When NbMnP (space group Pnma) is calculated with r²SCAN + spin-orbit coupling, the magnetic anisotropy constant is 0.12 MJ/m³ and the magnetic anisotropy energy is 0.030 meV per magnetic atom.